DFT-HSE06 predicts that the (010) face of Cu2Mg2Ca (space group Cmc21) (thickness t = 9.0 Å) has a calculated Eg of 0.00 eV.
DFT-r2SCAN predicts that Ti4SiC2S (space group P-6m2) has an E_f of -1.17 eV per atom.
DFT-PBEsol predicts that RuSn3Pb5 (space group Amm2) has an atomic volume of 26.6 Å³/atom.
DFT-PBEsol predicts that the (001) face of Ga2CuSc (space group Cmcm) (thickness t = 9.5 Å) has a workfunction of 4.29 eV.
r2SCAN+rVV10 gives Zn3Hg3S4Se2 (space group Pmm2) a calculated max. energy gap near EF of 0.419 eV and a calculated energy gap between occupied and unoccupied states of 0.419 eV.
DFT-HSE06 gives Mo4Ta5Hf (space group P4/mmm) a calculated Eg of 0.00 eV.
DFT-HSE06 gives Li2Ga2SeS3 (space group C2) an E_f of -1.12 eV per atom.
DFT-r2SCAN gives a cobalt atom occupying an iridium lattice site (CoIr) in IrSr3LiO6 (space group R-3c) (site fraction 1/4) a total magnetization of the cell of 8 μB.
DFT-PBEsol gives an oxygen atom occupying a nitrogen lattice site (ON) (site 4 of 7) in TiZr2Hf4N7 (space group R3m) (x_O = 14.3%) a DOS near EF (about ±0.4 eV) of 0.344 states/eV per atom.
EAM (force field) predicts that Ni8Co4Fe (space group C2/m) has a bulk modulus K of 174 GPa.
DFT-r2SCAN predicts that a neutral tin-on-zinc antisite defect (SnZn) (site 2 of 2) in SnZn6Ag6 (space group C2/m) (26-atom simulation cell, with respect to the elemental phases) has an E_f of 0.99 eV.
DFT-PBEsol gives a neutral Pt vacancy (site 1 of 4) in Sc2Pt9Zn (space group P4/mmm) (24-atom cell, from the pure elements) an E_f of 1.87 eV.
DFT-HSE06 predicts that a gold atom occupying a cobalt lattice site (AuCo) in NiCoTaSi3 (space group R3m) (site fraction 1/4) (remark: doubtful: the average over energy may be far from the value at the Fermi level itself, and can even change the other way) has a DOS near EF (about ±0.4 eV) of 0.195 states/eV per atom.
OFR2 gives ZnCuPtSr (space group R3m) (remark: doubtful) a DOS near EF (about ±0.4 eV) of 0.367 states/eV per atom.
DFT-r2SCAN gives a neutral La-on-Zn antisite in LaNi4Zn2 (space group I4/mmm) (28-atom cell, from the pure elements) an E_f of 1.65 eV.
DFT-PBEsol predicts that Sc substituting for Sb in rhombohedral Sb (space group R-3m) (3.12% Sc) has a DOS near EF (about ±0.4 eV) of 0.278 states/eV per atom.
HISS predicts that the (11-20) face of AlCu2Ni (space group R3m) (thickness t = 6.5 Å) has a calculated Eg of 0.00 eV.
SG4 predicts that the (100) face of Pt7Ti (space group I4/mmm) (thickness t = 3.9 Å) (remark: doubtful) has a DOS near EF (about ±0.2 eV) of 1.275 states/eV per atom.
DFT-HSE06 predicts that the (001) surface of HfPt2 (space group I4/mmm) (13.0 Å film) has a workfunction of 4.69 eV.
DFT-PBEsol gives the (11-20) face of AlRbSbH (space group R3m) (thickness t = 13.1 Å) an ionisation energy of 3.80 eV.
MACE-MPA-0 (machine-learned potential) gives a neutral vacant vanadium site (Va_V) in CrMoV2 (space group Fm-3m) (32-atom simulation cell, with respect to the elemental phases) an E_f of 3.45 eV.
mBEEF predicts that the (110) face of Nb2Ta2Ti (space group C2/m) (thickness t = 4.3 Å) has a DOS near EF (about ±0.2 eV) of 1.351 states/eV per atom.
DFT-PBEsol gives CsCr5S8 (space group C2/m) (remark: not the ground state) a calculated energy gap between occupied and unoccupied states of 0.045 eV.
DFT (LDA) gives the (110) face of NiNb (space group P4/mmm) (thickness t = 9.6 Å) a DOS near EF (about ±0.2 eV) of 1.081 states/eV per atom.
BEEF-vdW gives a cadmium atom occupying a niobium lattice site (CdNb) (3-fold site) in AlNb4C3 (space group P63/mmc) (x_Cd = 12.5%) a DOS near EF (about ±0.4 eV) of 0.318 states/eV per atom.
DFT-PBEsol predicts that Si substituting for Sb (6-fold site) in a sheet of Bi2Sb2S3Se3 (1 in 12) has a ΔE_sub of -0.26 eV.
HSE06+D3 gives a 2D sheet of bismuth selenobromide (space group P63mc) (2 ML) a calculated Eg of 1.90 eV. Experiment gives bulk BiSeBr (Pnma) an optical gap of 1.54 eV (light polarised E perpendicular to c).
DFT-r2SCAN predicts that InGe3 (space group I4/mmm) has a mass density of 6.686 g/cm^3, a mean NN distance of 2.951 Å, a lattice parameter a of 5.291 Å, a length of lattice vector c of 5.903 Å, an average nearest-neighbor distance around In (CN = 14) of 3.222 Å and an average nearest-neighbor distance around Ge (CN = 14) of 3.222 Å.
DFT-r2SCAN gives MgCa4 (space group I4/m) a lattice parameter a of 9.757 Å and a length of lattice vector c of 4.061 Å.
DFT-r2SCAN gives the (100) face of Pd3Co3Fe (space group Imm2) (thickness t = 4.0 Å) (remark: doubtful: it includes the strain energy of another functional's geometry) an E_surf of 1.97 J m-2.
DFT-PBEsol predicts that In4AlAs3Sb2 (space group R3m) (remark: without LO-TO splitting) has a maximum zone-center phonon frequency (no LO-TO splitting) of 306 cm-1.
TM gives a tin atom occupying a zirconium lattice site (SnZr) (3-fold site) in MoZrCN (space group P3) (site fraction 1/9) a DOS near EF (about ±0.4 eV) of 0.409 states/eV per atom.